AlN, defect pair of S at the N position and Zr at the Al position (SN–ZrAl), charge -1, spin 1/2, about C1 symmetry, nucleus: Al with 4 N at 1.86 to 1.96 Å, 2.68 Å from the atom with the most spin | r²SCAN on HSE06 geometries (remark: the ground state is unsure) | ²⁷Al CQ: -2.49 MHz | N↑ − N↓ in the atom's Voronoi cell: 0.041 electrons